compound, space group, system, theory, remark, total spin moment per cell [μB], maximum local spin moment [μB]
FeB2O4, C2/c, "Cu incorporated on the Fe sublattice, substituted fraction x = 1/4", r2SCAN+rVV10, not the ground state, 13, 3.747
ferric niobate, C2/m, "F incorporated on the O sublattice (site 2 of 4), substituted fraction x = 1/24", r2SCAN+rVV10, not the ground state, 29, 4.006
ordered WSe0.5Te1.5, P-6m2, "Fe incorporated on the W sublattice (site 1 of 3), substituted fraction x = 1/12", r2SCAN, "doubtful: the moment doesn't fit the electron count, so bands are partly filled on this k-mesh", 2.124, 3.466
atokite (Pd3Sn), -, "Mg incorporated on the Sn sublattice, substituted fraction x = 1/8", HSE06, doubtful, 0.250, 0.026
hexagonal trilithium antimonide, -, "Hg incorporated on the Li sublattice (9-fold site), doped with 4.17% mercury", LDA, doubtful, 0.000, 0.000
M'-type lutetium orthotantalate, -, "Mo incorporated on the Lu sublattice, substituted fraction x = 1/4", r2SCAN, -, 3, 2.457
Mg3Cd4ZnO8, Pmm2, "neutral Mg monovacancy (site 2 of 2), periodic cell with 32 atoms", r2SCAN, -, 1.979, 0.229
stannite copper cadmium tin selenide, -, "Mn incorporated on the Cu sublattice, substituted fraction x = 1/10", vdW-DF2, "doubtful: the moment doesn't fit the electron count, so bands are partly filled on this k-mesh", 4.391, 4.401
Ca2CoSi2O7, P-421m, "Y substituting for Ca, 1 in 8", PBEsol, -, 11, 2.258
Ga5Al3N4P4, R3m, "C substituting for N (site 2 of 4), 1 in 12", SCAN+rVV10, doubtful, 0.269, 0.036
NiTeO4, Imma, "neutral Ni monovacancy, periodic cell with 24 atoms", r2SCAN, not the ground state, 4, 1.665
Mg2Cd3Se2Te3, I-4m2, "Na substituting for Mg, 1 in 6", HSE06, doubtful, 0.000, 0.099